Compound  Space group  measured  Method  Result
(1 0 0)-oriented ZnPbLi2S4 surface  I-4, #82  -  band alignment in G0W0 (on r2SCAN's bands)  ionisation energy by G0W0 at the most stable face 6.85 eV; electron affinity by G0W0 4.30 eV
CuAl  Pmma  CuAl (body-centered orthorhombic): density 5.13 g/cm³  DFT (r2SCAN)  density 5.79 g/cm³; cohesive energy 3.93 eV/atom; states at Fermi level 0.215 per eV per atom